Fr2TlYI6 (francium thallium yttrium iodide) [Fm-3m] by r2SCAN+rVV10 shifted to the HSE06 gap → direct optical absorption onset E_onset at 10 μm⁻¹ 4.43 eV, direct absorption coefficient at 589 nm 0.00 per μm, ideal solar conversion efficiency of a 0.5 micron thick PV cell without phonon-assisted absorption 0.1 %
C20H10O2 [C2/c] by r2SCAN+rVV10 → average C Bader charge 0.09 e, average H Bader charge 0.06 e, average O Bader charge -1.18 e
C18H42N4O4 [P-1] by r2SCAN+rVV10 → N 2p orbital occupancy per atom 4.2, DOS-weighted average of E − E_VBM over occupied N 2p states -4.47 eV
Li2YPuS4 [P2/m] by r2SCAN → V_zz(Y) 1.37 ×10²¹ V/m², asymmetry parameter η of the Y EFG tensor 0.15